Simulation summary

Within HSE06, V5Cr (10-10) [P63/mmc] (4.3 Å slab) is found to have a work function of 4.11 eV.

Within HSE06, Mg2CdS2Se (100) [Cmc21] (6.2 Å slab) is found to have an average distance from each atom to its closest neighbor of 2.420 Å, a film thickness (nucleus to nucleus) of 4.468 Å and a shortest interatomic distance of 2.359 Å.